| compound | space group | functional | result |
|---|---|---|---|
| Rb4PuO5 | I4 | HSE06 | computed band gap 3.1 eV |
| LiVO2F2 | P21/m | r2SCAN | electron effective mass along b 0.71 m0; me* (2° from [100]) 12 m0 |
| Cl4CuNa2 | C2/m, No. 12 | r2SCAN | total magnetic moment per atom 0.0 μB per atom |
| In2MgNi9 | R-3m, No. 166 | r2SCAN | distance between nearest nickel atoms 2.37 Å; shortest Ni–In bond length 2.73 Å; shortest Mg–Ni bond length 2.76 Å |
| AlPdZnZr | F-43m, No. 216 | r2SCAN | volume-normalized absorption cross section of a small nanosphere in water (400–700 nm) 15 μm²/μm³; volume-normalized absorption cross section of a small nanosphere in water (700–1350 nm) 5.1 μm²/μm³ |
| SiSr2Zn3 | Fmmm, No. 69 | r2SCAN | reflectance dip wavelength 420 nm; reflectance R(λ_dip) 27 % |
| Al5LaRh | P4/mmm, No. 123 | r2SCAN | cell volume per atom 19 Å3/atom |
| SrSn2Bi | P4/mmm | r2SCAN+rVV10 | elastic stiffness C11 65.1 GPa; elastic stiffness C12 40.2 GPa; elastic stiffness C13 37.1 GPa; elastic stiffness C33 58.7 GPa; elastic stiffness C44 19.8 GPa; elastic stiffness C66 31.6 GPa |
| C20H14Br2O2 | P-1, No. 2 | r2SCAN+rVV10 | distance to the convex hull 231 meV/atom; cohesive energy 5.20 eV atom⁻¹; density 1.84 g/cm³ |
| Mn2Pd3Pt | Cmmm | r2SCAN | volume-normalized absorption cross section of a small nanosphere in water (400–700 nm) 12 μm²/μm³; volume-normalized absorption cross section of a small nanosphere in water (700–1350 nm) 4.6 μm²/μm³ |
| MoNiRu2 | P4/mmm, No. 123 | r2SCAN | cell volume per atom 13 Å3/atom |
| Tm3Ni6Si2 | Im-3m | r2SCAN | Tm 5d electron count per atom (filled states) 2.3; DOS-weighted average of E − EF over occupied Tm 5d states -2.70 eV; Ni 3d electron count per atom (filled states) 8.9; DOS-weighted average of E − EF over occupied Ni 3d states -2.24 eV; Si 3p electron count per atom (filled states) 3.2; DOS-weighted average of E − EF over occupied Si 3p states -3.96 eV |
| As8Pd3Rh | R-3, No. 148 | r2SCAN | cell volume per atom 18 Å3/atom |
| C4NZr5 | R-3m, No. 166 | r2SCAN | CIE 1976 lightness 70; a* coordinate in CIELAB color space 0.00; color parameter b* 4; C*ab 4 |
| CuNpS3Tl | Cmcm, No. 63 | r2SCAN shifted to the HSE06 gap | computed onset–gap separation (E_onset − E_gap) 0.35 eV; photon energy hν at the 10 per micron onset of direct absorption 2.31 eV; α at 589 nm (direct transitions only) 2.4 per μm; theoretical maximum power conversion efficiency of a 0.5 μm thick solar cell from direct absorption 17.7 % |
| C8H4ClNO2 | Pna2_1, No. 33 | r2SCAN+rVV10 | C 2p electron count per atom (filled states) 2.5; band center ε_2p − E_VBM of occupied C states -5.21 eV; H 1s electron count per atom (filled states) 0.6; band center ε_1s − E_VBM of occupied H states -6.39 eV; O 2p electron count per atom (filled states) 4.6; band center ε_2p − E_VBM of occupied O states -3.82 eV |
| magnesium pyrovanadate | C2/c, No. 15 | r2SCAN | mh* along b 5.0 m0; hole effective mass mh* at 18° from the (100) normal 10 m0; mh at 18° to [001] 12 m0 |
| O7PbZr3 | P2_1/m, No. 11 | r2SCAN | energy separation between the two highest valence bands 0.00 eV |
| BaLaSb2Te6 | P2_1/c, No. 14 | r2SCAN+rVV10 shifted to the HSE06 gap | refractive index at 589 nm in a direction 35° from the a axis 3.81; refractive index at 589 nm at 32° to the c axis 4.28; b-axis refractive index at 589 nm 4.93 |
| CsPo2Sc | P6_3/mmc, No. 194 | r2SCAN+rVV10 | electron effective mass in the ab plane 0.56 m0; electron effective mass along [001] 0.86 m0 |
| Ag2BaCl8Os | P-1, No. 2 | r2SCAN+rVV10 | spacing between the uppermost valence band and the next one of like spin 0.27 eV |
| Ag2NbF8 | C2/m | r2SCAN+rVV10 | degree of spin polarization of the current -100 % |
| Cl4Fr2Mn | I4/mmm, No. 139 | r2SCAN+U+rVV10 | heat of formation -2.0 eV atom⁻¹ |
| Cs3DyS6Y2 | C2/m, No. 12 | r2SCAN+rVV10 | effective mass of electrons 0.48 m0 |
| F6KPu | P-31c, No. 163 | r2SCAN | shortest Pu–F bond length 2.06 Å; shortest K–F bond length 2.64 Å |
| CsGeKS2Te | C2/m, No. 12 | r2SCAN+rVV10 | average Bader volume of Cs 38.8 Å3; average Bader volume of K 23.4 Å3; average Bader volume of Ge 15.4 Å3; average Bader volume of Te 52.6 Å3; average Bader volume of S 36.2 Å3 |
| Fe3ScTi2 | P4/mmm, No. 123 | r2SCAN | saturation magnetization 0.37 T; DOS spin polarization at EF -50 % |
| CoIn8Sc2 | P4/mmm, No. 123 | r2SCAN | bandwidth of hyperbolic dispersion 0.00 eV; mean imaginary part of the interband dielectric function from 800 to 2500 nm 41 |
| BaCrF4 | C2/m, No. 12 | r2SCAN+U | average Bader volume of Ba 24.4 Å3; average Bader volume of Cr 14.4 Å3; average Bader volume of F 16.3 Å3 |
| Tl2RuBrCl5 | Fmm2 | r2SCAN+rVV10 | computed Eg^dir 0.43 eV; computed E_gap with SO coupling 0.30 eV |
| BaCo2P2 | P3221 | r2SCAN | Ba 5p electron count per atom (filled states) 6.0; band center ε_5p − E_VBM of occupied Ba states -12.72 eV; Co 3d electron count per atom (filled states) 8.0; band center ε_3d − E_VBM of occupied Co states -1.71 eV; P 3p electron count per atom (filled states) 4.0; band center ε_3p − E_VBM of occupied P states -3.69 eV |
| BaIrNiSr | R3m, No. 160 | r2SCAN+rVV10 | mean net atomic charge of Ba from Bader analysis 0.88 e; mean net atomic charge of Sr from Bader analysis 0.97 e; mean net atomic charge of Ni from Bader analysis -0.45 e; mean net atomic charge of Ir from Bader analysis -1.41 e |